Calculated properties

WC run on Zn7S3Te4 (space group Imm2), neutral S vacancy (site 2 of 2), 28-atom cell, from the pure elements (remark: doubtful: it includes the strain energy of another functional's geometry) finished: formation energy = 3.6 eV
vdW-DF-C09 run on orthorhombic ScZnCrO4 (space group Imma, orthorhombic), Sc_Zn[0], relative to the pure elements, supercell of 28 atoms (remark: doubtful: it includes the strain energy of another functional's geometry) finished: formation energy = -3.2 eV
r2SCAN run on tetragonal FePt4PdP (space group P4/mmm, tetragonal), O_i[0], relative to the pure elements, supercell of 28 atoms (remark: not the ground state) finished: formation energy = 1.5 eV
HSE06 run on monoclinic Ge5Si (space group C2, monoclinic), V_Si[0], Si-rich limit, 48-atom supercell (remark: doubtful: it includes the strain energy of another functional's geometry) finished: formation energy = 2.2 eV
PBEsol run on Ba5SnS6 (space group C2/m), neutral Ar interstitial, 36-atom cell, from the pure elements finished: formation energy = 2.5 eV
r2SCAN run on monoclinic BaTiO3 (space group Pm, monoclinic), V_O[0] (next to 2 Ti), relative to the pure elements, supercell of 30 atoms (remark: doubtful: the cell, or its vacuum, may be too small for this result) finished: formation energy = 5.9 eV
PET-OMat-S (machine-learned potential) run on In2TeSe (space group R-3m), neutral Te vacancy, 28-atom cell, from the pure elements finished: formation energy = 1.2 eV
vdW-DF3-opt1 run on rhombohedral Zr2Nb2C3 (space group R3m, rhombohedral), V_Nb[0] (3-fold site), relative to the pure elements, supercell of 28 atoms (remark: doubtful: it includes the strain energy of another functional's geometry) finished: formation energy = 3.7 eV
r2SCAN run on trigonal Ba3Hf2ZrO9 (space group P-3m1, trigonal), V_Ba[0] (site 2 of 2), relative to the pure elements, supercell of 45 atoms finished: formation energy = 9.5 eV
MS2 run on LiSnS2 (space group R-3m), neutral Li vacancy, 28-atom cell, from the pure elements (remark: doubtful: it includes the strain energy of another functional's geometry) finished: formation energy = 1.8 eV
r2SCAN run on rhombohedral Ti2GaC (space group R-3m, rhombohedral), C_Ga[0], relative to the pure elements, supercell of 64 atoms finished: formation energy = 3.5 eV
HSE06 run on tetragonal Sr2Pd4GeBi3 (space group P-4m2, tetragonal), V_Bi[0] (5-fold site), relative to the pure elements, supercell of 30 atoms (remark: doubtful: it includes the strain energy of another functional's geometry) finished: formation energy = 2.2 eV
MACE-MPA-0 (machine-learned potential) run on orthorhombic MgPtPdAg (space group Pmmm, orthorhombic), Pt_Ag[0], relative to the pure elements, supercell of 32 atoms finished: formation energy = -0.4 eV
MS-B86bl run on orthorhombic MoCuAl2 (space group Cmmm, orthorhombic), V_Mo[0], relative to the pure elements, supercell of 32 atoms (remark: doubtful: it includes the strain energy of another functional's geometry) finished: formation energy = 1.3 eV
HSE06 run on YCu2Zn (space group Pnma), neutral Cu vacancy (9-fold site), 32-atom cell, from the pure elements (remark: doubtful: it includes the strain energy of another functional's geometry) finished: formation energy = 0.6 eV
r2SCAN+SOC run on monoclinic LaHfNbN3 (space group P21/m, monoclinic), Hf_Nb[0], relative to the pure elements, supercell of 24 atoms (remark: doubtful: it includes the strain energy of another functional's geometry) finished: formation energy = -0.7 eV
vdW-DF3-opt1 run on tetragonal La2Ru3CoGa4 (space group P-4m2, tetragonal), V_Ru[0] (site 1 of 3), relative to the pure elements, supercell of 30 atoms (remark: doubtful: it includes the strain energy of another functional's geometry) finished: formation energy = 0.3 eV
PET-MAD-S 1.6 (machine-learned potential) run on WRh6Sn (space group P4/mmm), neutral W vacancy, 32-atom cell, from the pure elements finished: formation energy = 3.6 eV
LDA run on TiGeTe4, V_Ti[0] in a sheet, relative to the pure elements, supercell of 36 atoms (remark: doubtful: it includes the strain energy of another functional's geometry) finished: formation energy = 3.6 eV
PBEsol run on cubic Mn2FeGa (space group Fm-3m, cubic), V_Ga[0], relative to the pure elements, supercell of 32 atoms finished: formation energy = 2.6 eV
HSE06 run on Hf5Zr3N2 (space group C2/c), neutral Zr vacancy (13-fold site), 40-atom cell, from the pure elements (remark: doubtful: it includes the strain energy of another functional's geometry) finished: formation energy = 2.8 eV
PET-MAD-S 1.6 (machine-learned potential) run on La4Cu4O4SSe3 (space group P4mm), neutral S interstitial, 32-atom cell, from the pure elements finished: formation energy = 1.5 eV
r2SCAN run on rhombohedral CaIrGaAl (space group R3m, rhombohedral), V_Ga[0], relative to the pure elements, supercell of 52 atoms finished: formation energy = 1.9 eV
LDA run on monoclinic Sr4Bi2O (space group P21/m, monoclinic), Bi_i[0], relative to the pure elements, supercell of 28 atoms (remark: doubtful: it includes the strain energy of another functional's geometry) finished: formation energy = 0.2 eV
PET-OMat-S (machine-learned potential) run on rhombohedral CuAlF6 (space group R-3, rhombohedral), H_i[0], relative to the pure elements, supercell of 32 atoms finished: formation energy = -2.1 eV
PET-MAD-S 1.6 (machine-learned potential) run on monoclinic Li2BiSbTe4 (space group P2/m, monoclinic), F_i[0], relative to the pure elements, supercell of 32 atoms finished: formation energy = -2.8 eV
BEEF-vdW run on ScGa3Al2N6 (space group P-4m2), neutral Ga-on-Al antisite, 48-atom cell, from the pure elements (remark: doubtful: it includes the strain energy of another functional's geometry) finished: formation energy = 2.0 eV
r2SCAN+SOC run on BaAu3Si (space group I4mm), neutral Au vacancy (9-fold site), 25-atom cell, from the pure elements (remark: doubtful: it includes the strain energy of another functional's geometry) finished: formation energy = 0.7 eV
SevenNet-l3i5 (machine-learned potential) run on tetragonal Sr2MgPd4Si3 (space group P-4m2, tetragonal), Mg_Si[0] (5-fold site), relative to the pure elements, supercell of 40 atoms finished: formation energy = 0.4 eV
PBEsol run on tetragonal HfTa2MoC4 (space group I-4m2, tetragonal), V_Hf[0], relative to the pure elements, supercell of 32 atoms finished: formation energy = 5.0 eV
PET-OMat-S (machine-learned potential) run on trigonal Cd3Hg3S4Se2 (space group P3m1, trigonal), V_S[0] (site 1 of 4), relative to the pure elements, supercell of 36 atoms finished: formation energy = 1.2 eV
MS-PBEl run on monoclinic Pb3Sn2HgTe6 (space group Pm, monoclinic), V_Sn[0] (site 1 of 2), relative to the pure elements, supercell of 24 atoms (remark: doubtful: it includes the strain energy of another functional's geometry) finished: formation energy = 0.9 eV